Calculated properties

free monolayer of h-BN, one impact of a neutral 5 eV H atom, incident along the normal, on a line that passes 0.71 Å from B at the top and 0.73 Å from N at the top, slab at 0 K, depths below the host's highest atom, negative above it / r2SCAN molecular dynamics (remark: one trajectory, not a mean) / kinetic energy of the impinging particle at a simulation time of 14.2 fs: 3.27 eV / kinetic energy of the impinging particle at a simulation time of 16.7 fs: 3.44 eV / kinetic energy of the impinging particle at a simulation time of 19.1 fs: 3.42 eV
Ru(0001) (clean), band of the antisymmetric deformation of CH3 bonded to O (2 modes per cell) at the reacting site before the step OMe* + H* → MeOH (earlier: MeOH dissociates at a bond to H), simulation cell of 1.0 nm² / r2SCAN+rVV10 (remark: not checked against measurements) / IR intensity per cell with the field normal to the surface: 0.0 km/mol
amorphous ternary oxide containing gallium and zinc in a mole ratio of 1 to 5, O atom (bonded to 1 Ga and 3 Zn; 2.68 Å from the defect) at interstitial H (charge -1; as H on metal; nearest metals Zn at 1.7 Å, Ga at 1.8 Å, Zn at 2.2 Å, Zn at 3.0 Å and Zn at 3.1 Å) / DFT (r2SCAN) (remark: not checked against measurements; a learned potential made the glass; usually not the lowest form at this charge; without the cell's charged background, about 0.2 eV higher per unit of positive charge; with the core hole its sign may differ) / O 1s binding energy shift without final-state effects, relative to the O average in the defect-free film: 0.17 eV / initial-state ΔBE(O 1s) vs. the same atom without the defect: -0.24 eV
wurtzite gallium nitride, Sc-In pair (Sc_Ga–In_Ga), charge 0, atom: N with 2 Ga at 1.92 Å, 1 Sc at 2.05 Å and 1 In at 2.10 Å, 2.1 Å from the defect / DFT (r2SCAN) / ground-state Bader charge of N: -1.64 e / Δq_Bader(N) relative to the pristine bulk: -0.03 e
the aqueous conversion of [RuO2(C3H3O4)(OH)(H2O)] (trigonal bipyramidal, triplet, ligand bound by 1 carboxyl O, protonated at carboxyl O) to [RuO2(C3H4O4)(OH)2] (trigonal bipyramidal, singlet, ligand bound by 1 carboxyl O, protonated at carboxyl O ×2), balanced by liquid water; ligand, in any protonation state: malonate / LC-ωPBE-D3(BJ)/SMD//B3LYP-D4 with no outer waters (remark: not checked against measurements) / standard free energy change ΔG° at 25 °C: 32.6 kJ mol⁻¹
α-cristobalite SiO2(101) slab bearing 4.9 single silanols (≡Si-OH) per square nanometer of surface, band of the Si-O stretch of OH bonded to Si (mixed with the bend of OH bonded to Si; motion of the slab's own bonds; 8 modes per cell) at the reacting site before the step O-H* + MoCl5 → O-MoCl4* + HCl, simulation cell of 1.6 nm² / r2SCAN+rVV10 (remark: such values missed their lab check in r2SCAN+rVV10) / intensity-weighted centroid of the harmonic frequencies: 919 cm-1 / harmonic vibrational frequency upon H-to-D isotopic substitution: 872 cm-1
c-silicon, Sn-Pt pair (Sn_Si–Pt_Si), charge +1, spin 1/2, about Cs symmetry, nucleus: Si with 3 Si at 2.33 to 2.36 Å and 1 Sn at 2.55 Å, 6.22 Å from the atom with the most spin / r2SCAN on HSE06 geometries / ∫(ρ↑ − ρ↓) dV over the atom's Voronoi cell: 0.034 electrons
4H-silicon carbide in #186, vacancy-B pair (V_Si–B_C), on the hexagonal site of Si and the quasi-cubic site of C, magnetic moment 1 μB at charge +2 and 0 μB at charge +1, metastable configuration at charge +1 / HISS (remark: it has rearranged away from the named sites; a lower state was found; one charge is never the lowest (negative U); the same atoms are lower as another defect; such values missed their lab check) / free-to-bound emission linewidth at 0 K (electron capture in charge state +2): 0.43 eV / emission bandwidth at 0 K for hole capture by a center of charge +1: 0.31 eV
gaseous Mg(NH2)(NEt2), name: amido(diethylamido)magnesium / CCSD(T)//ωB97X-D3(BJ) (remark: not checked against measurements) / vertical IP: 7.43 eV / adiabatic IP: 7.17 eV / electron affinity E(optimized neutral) − E(optimized anion): 0.21 eV / negative-ion vertical detachment energy: 0.90 eV
antipolar orthorhombic (Pbca) ZrO2 with Al on 12.5% of the cation sites and compensating vacancies on 3.12% of the O sites, clamped to the polar phase's (111) plane at -2% biaxial strain, in its own lowest orientation, one quasi-random Zr28Al4O62 cell / r2SCAN+rVV10 / effective coordination number of Al: 5.1 / mean interatomic distance from Al to its bonded neighbors: 1.900 Å / effective coordination number of Zr: 6.6 / mean interatomic distance from Zr to its bonded neighbors: 2.127 Å / effective coordination number of O: 3.2 / mean interatomic distance from O to its bonded neighbors: 2.090 Å
germanium-I, W at a substitutional site, at the measured lattice, charge -1, spin 1/2, about D2d symmetry, nucleus: W with 4 Ge at 2.44 to 2.45 Å, part of the defect and with the most spin / r2SCAN on HSE06 geometries / ∫(ρ↑ − ρ↓) dV over the atom's Voronoi cell: 0.851 electrons
bare Ir(111), ordered monolayer of the carboxylic acid C11H5F17O2 (R-COOH → RCOO* + ½ H2, R = 1H,1H,2H,2H-perfluorodecyl) / rev-vdW-DF2 (remark: this kind of calculation missed its lab check) / molecular areal density of lowest energy per molecule (candidates 2.24, 2.62 and 3.14): 3.14 molecules/nm²